Sb2 Se2 Te1 (R-3m)
functional: GW (G0W0 from PBE)
calculated min. direct gap: 0.311 eV

Pd1 Sn1 Th1 (F-43m)
functional: r2SCAN meta-GGA
ρ: 9.747 g/cm3
mean NN distance: 2.935 Å
length of lattice vector a: 6.779 Å
⟨dNN⟩ (Pd site, 8-fold coordination): 2.935 Å